Simulation summary

NaBi<sub>2</sub>FeO<sub>6</sub> [R3] | r²SCAN+U | calculated smallest valence-to-conduction band separation at the same k-point 1.13 eV
Ca3Mg2Fe(CO3)6 [P-1] | r²SCAN+U | maximum local magnetic moment 3.48 Bohr magnetons | J<sub>s</sub> 0.00 T | min(E<sub>non</sub>-FM) − E<sub>FM</sub> -1 meV per magnetic atom
Bi6VO12 [R-3] | r2SCAN meta-GGA | formation enthalpy -1.43 eV/atom
YBiO<sub>3</sub> [R3c], temperature: 300 | Boltzmann equation in the hybrid HSE06 | mean phonon thermal conductivity at 300 K from Boltzmann transport with the HSE06 hybrid functional 4.32 W/(m K) | HSE06 Boltzmann-transport lattice thermal conductivity κ<sub>l</sub> along the poorest-conducting direction at 300 K 3.98 W/(m K) | κ<sub>L</sub>,max/κ<sub>L</sub>,min at 300 K (HSE06, BTE) 1.13 | HSE06-BTE average phonon linewidth normalized by frequency at 300 K 2.90 % | wave-like tunneling fraction of κ<sub>L</sub> at 300 K from the Boltzmann transport equation with HSE06 6.00 %
tetragonal SiS<sub>2</sub> [I-42d] | time-dependent r²SCAN | energy loss at the strongest EEL peak by time-dependent density functional theory 20.0 eV
GaSn<sub>2</sub>Sb [I-42d] | r²SCAN+rVV10 | net magnetization 0.00 μB/atom
Ba3W2O9 [R-3c] | perturbation theory (r²SCAN) | electronic relative permittivity ε<sub>el</sub> provided to AMSET 3.9
SmSbS (201) surface [P4/nmm] | r2SCAN meta-GGA | surface energy σ 0.59 J m-2
Na<sub>2</sub>Ni<sub>3</sub>O<sub>5</sub> [P-1], temperature: 300 | Boltzmann equation in r²SCAN+U | r2SCAN+U BTE mode-averaged phonon linewidth normalized by frequency at 300 K 4.37 % | wave-like tunneling fraction of the lattice thermal conductivity at 300 K from the Boltzmann transport equation with r2SCAN+U 20.56 %
Ba<sub>3</sub>Pd<sub>6</sub>In<sub>5</sub> [Immm] | r2SCAN meta-GGA | bulk modulus K 59 GPa
MgZn2Sb2 [P-3m1] | r2SCAN meta-GGA | ratio of the second-largest to the largest principal plasma energy 1 | solar absorptivity of a planar surface 54 % | visible light transmittance of a film 10 nm thick 18 % | quasi-static Q<sub>LSPR</sub> (−ε<sub>1</sub>/ε<sub>2</sub>) at 633 nm 0.00 | optical reflectance for 633 nm light 48 % | reflectance difference between polarizations at 633 nm 3 points
MgHgSi2P4 [I-4] | AMSET without the carriers' screening of phonons (r²SCAN's bands fitted to HSE06's, with spin-orbit coupling) | Fröhlich scattering fraction for holes in the impurity-free crystal at 900 K 87 % | AMSET peak σS² along the most favorable axis divided by σS² along the least favorable axis at equal p-type doping and 900 K 1.2 | AMSET best-axis power factor S²σ at optimal hole doping at 900 K 29.6 μW/(cm K²) | p-type conductivity at p = 10¹⁹ cm⁻³ and 900 K (AMSET) 10 S/cm | hole mobility at p = 10¹⁹ cm⁻³ and 900 K (AMSET) 7 cm²/Vs
Mg<sub>3</sub>Mn<sub>5</sub>O<sub>4</sub>(BO<sub>3</sub>)<sub>4</sub> [P1] | r2SCAN meta-GGA | bulk modulus K 134 GPa
ZrNbC2 [R-3m] | anisotropic Eliashberg theory in r²SCAN | T<sub>c</sub> (anisotropic Eliashberg, r2SCAN, any SOC correction included) 6.9 K
KAsO<sub>3</sub> [P-1] | r2SCAN meta-GGA | density 3.06 g/cc | energy above the lowest-energy combination of other phases -20 meV/atom | crystal binding energy relative to isolated atoms 4.12 eV/atom
Na<sub>2</sub>PtS<sub>3</sub> [C2/m] | r²SCAN+rVV10 | rigidity modulus 30 GPa | Young modulus 78 GPa